Within r2SCAN+rVV10//rev-vdW-DF2, the reaction Mo(PhMe)2* → Mo(PhMe)* + PhMe* on Mo(110) precovered with 9.1 H per nm² (1.75 nm² cell) (remark: the same calculation in rev-vdW-DF2 missed its lab check on clean surfaces' barriers; the path may rise further; any barrier to entering the layer is left out; only an estimate, as no saddle converged) is found to have an apparent activation barrier, referenced to the gas-phase reactant of -1.25 eV.

(CH₃)₃CNH₂(ads) → CH₃C(CH₂)(CH₃)NH₂(ads) + H(ads) on Ru(0001) at a PF₃ precoverage of 2.9 nm⁻² (1.02 nm² cell) was studied in RPBE//rev-vdW-DF2 (remark: any barrier to entering the layer is left out), where its apparent activation barrier, referenced to the gas-phase reactant equals 0.79 eV.